r2SCAN+D3(BJ) predicts that a gallium atom occupying a tin lattice site (next to 3 Mg and 6 Yb) in YbMgSn intermetallic [P31m] (1 out of 9) (remark: doubtful: it includes the strain energy of another functional's geometry) has an energy of substitution of 1.0 eV.
HSEsol predicts that a (11$\bar{2}$0) slab of francium osmium fluoride FrOsF$_{6}$ [R$\bar{3}$] (thickness t = 12.1 Å) has an electron affinity χ of 5.2 eV.
r2SCAN gives Ag5Cu4 [P31m] an electronic density of states near the Fermi level (within about 0.4 eV) of 0.285 states/eV per atom.
r2SCAN predicts that a neutral gallium antisite on the arsenic site (site 2 of 4) in Ga$_{5}$InP$_{2}$As$_{4}$ [Cm] (36-atom host supercell) has a computed ε(lowest unoccupied) − ε(highest occupied) of 0.000 eV.